We ran DFT-r2SCAN on Mo3Se2S4 (C2/c) and found that its calculated E_g is 1.2 eV.
We ran phonons alone in PBEsol, at 300 K on SrNi2Si2 (I4/mmm) and found that its electron MFP at room temperature is 4.8 nm.
When Lu2RuIn (P4/mmm) is calculated with DFT-r2SCAN, the net magnetic moment μ is 0.0 μ_B/atom.
We ran r²SCAN, of the electrons alone, at long wavelengths on Na2Si(O2)3 (P321) and found that its refractive index n is 1.589 and its optical birefringence is 0.337.
We ran DFT-r2SCAN on SrPdIn2 (Cmcm) and found that its solar absorptance of a flat surface is 40 %, its negative of the ratio of the real to the imaginary part of the permittivity at 532 nm is 0.19, its reflectance R at λ = 532 nm is 53 %, its visible light transmittance of a film 10 nm thick is 28 % and its absolute reflectance anisotropy between polarizations at 532 nm is 16 points.
When TiGeO3 (R-3) is calculated with r²SCAN+rVV10, the electron effective mass for density of states calculations is 7.35 m₀, the lightest principal electron mass is 1.88 m₀, the effective electron mass m_n* in the direction of largest mass is 2.39 m₀, the CB to CB+1 separation ΔE at the CBM k-point is 0.44 eV, the hole DOS mass is 0.62 m₀ and the smallest principal effective mass of holes is 0.54 m₀.
When antimony trifluoride (Ama2) is calculated with a switching path (energies and Berry phases in r²SCAN), the ideal switching field is 21.1 MV/cm.
We ran DFT-r2SCAN on CsLuO2 (Ima2) and found that its net magnetic moment μ is 0.0 μ_B/atom.